{"compound": "Al1 C1 O1 Y1", "space_group": "R-3m", "method": "MACE-MPA-0 (machine-learned potential)", "average volume per atom [A^3/atom]": 13.6}
{"compound": "Al1 B2 N3", "space_group": "I-4m2", "system": "(001) in-plane biaxial strain of -0.5%", "method": "PET-OMat-S (machine-learned potential)", "average volume per atom [A^3/atom]": 7.3}
{"compound": "As1 Au1 Ca2", "space_group": "Fm-3m", "method": "DFT-r2SCAN", "average volume per atom [A^3/atom]": 23.6}
{"compound": "Cu2 Hf1 Zr3", "space_group": "P4/mmm", "method": "PET-OMat-S (machine-learned potential)", "average volume per atom [A^3/atom]": 19.1}